First-principles data

trigonal WBi in P-3m1, No. 164 by r2SCAN+rVV10 => mass per unit volume 12.84 g/cm3, energy relative to the most stable decomposition products 63 meV atom⁻¹, atomisation energy per atom 5.41 eV per atom, density of states at the Fermi energy 0.29 per eV per atom
monoclinic SnIrO4 in P21/c, No. 14 by r2SCAN+rVV10 => mass per unit volume 9.23 g/cm3, energy relative to the most stable decomposition products 23 meV atom⁻¹, atomisation energy per atom 5.19 eV per atom, density of states at the Fermi energy 0.23 per eV per atom
triclinic Ba(VO)2(PO4)2·4H2O in P-1, No. 2 by r2SCAN+U => mass per unit volume 3.39 g/cm3, energy relative to the most stable decomposition products 5 meV atom⁻¹
monoclinic Fe2Ti2O7 in Cm, No. 8 by r2SCAN+U => mass per unit volume 3.53 g/cm3, energy relative to the most stable decomposition products 139 meV atom⁻¹
ZrB3 in R-3m by DFT-r2SCAN => mass per unit volume 5.25 g/cm3, energy relative to the most stable decomposition products 280 meV atom⁻¹, atomisation energy per atom 6.58 eV per atom, density of states at the Fermi energy 0.15 per eV per atom
orthorhombic Pd3InAs3 in Pca21, No. 29 by r2SCAN+rVV10 => mass per unit volume 8.74 g/cm3, energy relative to the most stable decomposition products 62 meV atom⁻¹, atomisation energy per atom 3.98 eV per atom, density of states at the Fermi energy 0.30 per eV per atom
monoclinic Sr3Y2P4 in C2/m, No. 12 by DFT-r2SCAN => mass per unit volume 3.77 g/cm3, energy relative to the most stable decomposition products 50 meV atom⁻¹, atomisation energy per atom 4.50 eV per atom, density of states at the Fermi energy 0.04 per eV per atom
monoclinic Bi2PoTe2 in P21/m, No. 11 by r2SCAN+rVV10 => mass per unit volume 8.23 g/cm3, energy relative to the most stable decomposition products -1 meV atom⁻¹, atomisation energy per atom 2.75 eV per atom
orthorhombic Lu2NiIn2Sn4 in Cmmm, No. 65 by DFT-r2SCAN => mass per unit volume 8.84 g/cm3, energy relative to the most stable decomposition products 20 meV atom⁻¹, atomisation energy per atom 3.85 eV per atom, density of states at the Fermi energy 0.41 per eV per atom
Be2AlF7 in R-3 by DFT-r2SCAN => mass per unit volume 2.35 g/cm3, energy relative to the most stable decomposition products 7 meV atom⁻¹
LaNbS4 in P-1 by r2SCAN+rVV10 => mass per unit volume 4.63 g/cm3, energy relative to the most stable decomposition products 65 meV atom⁻¹, atomisation energy per atom 5.52 eV per atom, density of states at the Fermi energy 0.36 per eV per atom
orthorhombic Cu2WO6 in Pbcn, No. 60 by DFT-r2SCAN => mass per unit volume 7.47 g/cm3, energy relative to the most stable decomposition products 118 meV atom⁻¹, atomisation energy per atom 4.90 eV per atom
cubic CuV2Se4 in Fd-3m, No. 227 by DFT-r2SCAN => mass per unit volume 5.67 g/cm3, energy relative to the most stable decomposition products 52 meV atom⁻¹, atomisation energy per atom 4.11 eV per atom, density of states at the Fermi energy 0.61 per eV per atom
trigonal TiNb in P-3c1, No. 165 by DFT-r2SCAN => mass per unit volume 6.58 g/cm3, atomisation energy per atom 5.43 eV per atom, density of states at the Fermi energy 1.465 per eV per atom
Li2MnN2 in Ibam by DFT-r2SCAN => mass per unit volume 3.21 g/cm3
tetragonal HfPt4Al in P4/mmm, No. 123 by DFT-r2SCAN => mass per unit volume 17.64 g/cm3, energy relative to the most stable decomposition products 52 meV atom⁻¹, atomisation energy per atom 6.54 eV per atom, density of states at the Fermi energy 0.46 per eV per atom
rhombohedral CuRuO3 in R3c, No. 161 by DFT-r2SCAN => mass per unit volume 6.91 g/cm3, energy relative to the most stable decomposition products 130 meV atom⁻¹, atomisation energy per atom 4.64 eV per atom, density of states at the Fermi energy 0.24 per eV per atom
MgCdZnO3 in Pna21 by DFT-r2SCAN => mass per unit volume 5.28 g/cm3, energy relative to the most stable decomposition products 67 meV atom⁻¹, atomisation energy per atom 4.02 eV per atom
V5MnNi2 in P-4m2 by DFT-r2SCAN => mass per unit volume 7.14 g/cm3, energy relative to the most stable decomposition products 22 meV atom⁻¹, atomisation energy per atom 4.66 eV per atom, density of states at the Fermi energy 0.96 per eV per atom
cubic TiNbVIn in F-43m, No. 216 by DFT-r2SCAN => mass per unit volume 7.22 g/cm3, energy relative to the most stable decomposition products 18 meV atom⁻¹, atomisation energy per atom 4.70 eV per atom, density of states at the Fermi energy 0.35 per eV per atom
trigonal Na2Ba9Ni4O18 in P321, No. 150 by DFT-r2SCAN => mass per unit volume 6.08 g/cm3, energy relative to the most stable decomposition products 41 meV atom⁻¹, atomisation energy per atom 4.84 eV per atom
monoclinic MgZnGa2O5 in C2/m, No. 12, spin-restricted by r2SCAN+U => mass per unit volume 5.55 g/cm3
triclinic Sn2MoTe5 in P-1, No. 2 by r2SCAN+rVV10 => mass per unit volume 6.73 g/cm3, energy relative to the most stable decomposition products 17 meV atom⁻¹, atomisation energy per atom 3.43 eV per atom, density of states at the Fermi energy 0.34 per eV per atom
monoclinic PtIn2GeS5 in P21/m, No. 11, spin-restricted by r2SCAN+rVV10 => mass per unit volume 5.76 g/cm3, atomisation energy per atom 4.06 eV per atom